Computed values

Compound & System & Theory & Remark & Segregation energy relative to the equivalent site in bulk CoSi$_2$ (negative if bound), most stable site [eV] \\
\hline
W at the Si site of the Σ5 (310) symmetric tilt grain boundary about [001] in fluorite CoSi$_2$ & boundary loaded with 1.12 solute atoms per nm² & r²SCAN & not checked against measurements; a lower structure may exist & -0.65 \\